| crystal | space group | functional | cell volume per atom [A^3/atom] |
|---|---|---|---|
| MgCdZn3Se5 | R3m | PET-OMat-S (machine-learned potential) | 25.5 |